PET-OMat-S (machine-learned potential) predicts that NiSi2 in Fm-3m (+5.4% shear strain between [001] and [110]) has an energy difference ΔE with respect to the unstrained lattice of 5.973 meV atom⁻¹ and a σ_shear of 2.739 GPa.
HSE06@PBE gives Ga2AlP2As in P3m1, #156 (-1% uniaxial strain parallel to [1-100]) a calculated direct band gap of 2.326 eV.
GW (G₀W₀@LDA) gives KCl a calculated direct band gap of 7.978 eV. When it is measured, the band gap is 8.4 eV (rocksalt).
PBEsol gives CuSn4 in Ccce, #68 ((010) biaxial strain, ε∥ = +3%, ε⊥ = 0) (remark: doubtful) a DOS near EF (about ±0.2 eV) of 0.491 states/eV per atom and an energy difference ΔE with respect to the unstrained lattice of 18.25 meV atom⁻¹.